Computed values

With r2SCAN+rVV10, we obtain for Fm-3m Pt(100) on P4/nmm PrSF(001), fit 2 (remark: this method failed a lab check: work of separation) an ideal work of separation (W_sep) of 2.14 J/m2.